Simulation summary

## P63/mmc MoSe2(0001) on P63/mmc GaS(0001)
r2SCAN+rVV10 results
ideal work of separation (W$_{sep}$): 0.27 J/m^2
shortest nearest-neighbour distance across the interface: 3.52 Å
interface dipole: 0.02 eV